Simulation summary

MACE-MPA-0 (machine-learned potential) gives Ti3C2 [R-3m] an atomic volume of 12 Å³/atom. HSE06 gives Cu2GaBTe4 [I-4] an enthalpy of formation of -0.2 eV per atom. r2SCAN gives La4S2TeSeH4 [C2/m] (+1.5% biaxial strain in the (010) plane, other dimensions held) (remark: without LO-TO splitting) an ω_max(Γ) of 1019 1/cm. PET-OMat-S (machine-learned potential) predicts that Ta4Zr3HfN4 [I4mm] has an enthalpy of formation of -1.2 eV per atom. HSE06 predicts that CuTaGeSi [P4/nmm] has an atomic volume of 15 Å³/atom. DD-PBE0+SOC gives Ga4TeSeS2 [Cm] a computed electronic band gap of 1.8 eV. PBEsol gives CaLaAl2Si2 [P-3m1] an enthalpy of formation of -0.5 eV per atom. r2SCAN gives BaAsO3 [Fm-3m] a frequency of the highest optical mode at Γ in the computed cell of 579.8 1/cm. HISS predicts that Ga6Sb3SeS2 [C2/m] has an atomic volume of 21 Å³/atom. r2SCAN predicts that Al5As2P3 [R3m] (+1.5% biaxial strain in the (0001) plane) has an a of 3.989 Å, a lattice parameter c of 47.78 Å, a mass density of 2.858 g/cc, a ⟨d_NN⟩ of 2.402 Å, a d_min(Al–first shell) of 2.374 Å and a longest Al bond length in the first coordination shell of 2.457 Å. PBEsol predicts that SnSi6C [P3m1] (remark: without LO-TO splitting) has an ω_max(Γ) of 580 1/cm. WC predicts that Ti2CoSi [F-43m] has a density of states within about 0.2 eV of the Fermi energy of 0.360 states/eV per atom, a mean Fermi velocity ⟨v_F⟩ of 1.319 10⁵ m/s, a spin polarization near the Fermi level of 25.56 % and a maximum spin magnetic moment on a single atom of 1.306 Bohr magnetons.